Within r2SCAN, hexagonal Sc$_2$NS (P6$_3$/mmc, hexagonal) is found to have an ab-plane electron-phonon resistivity at 300 K of 19.15 uOhm cm, a ρ$_c$ (phonon-limited, 300 K) of 162.0 uOhm cm, a λ of 0.361 and an electron MFP at 300 K of 5.835 nm. Within r2SCAN, tetragonal ordered Zr$_{0.25}$Ti$_{0.75}$N (I4/mmm, tetragonal) is found to have an ab-plane electron-phonon resistivity at 300 K of 23.12 uOhm cm, a ρ$_c$ (phonon-limited, 300 K) of 21.09 uOhm cm, a λ of 0.905 and an electron MFP at 300 K of 2.989 nm. Within r2SCAN, Ru2Pt (I4/mmm) is found to have an ab-plane electron-phonon resistivity at 300 K of 6.778 uOhm cm, a ρ$_c$ (phonon-limited, 300 K) of 13.36 uOhm cm, a λ of 0.410 and an electron MFP at 300 K of 7.630 nm. Within r2SCAN, tetragonal hafnium palladium zinc silicide (HfPdZnSi$_2$) (I$\bar{4}$m2, tetragonal) is found to have an ab-plane electron-phonon resistivity at 300 K of 35.64 uOhm cm, a ρ$_c$ (phonon-limited, 300 K) of 43.01 uOhm cm, a λ of 0.331 and an electron MFP at 300 K of 9.675 nm.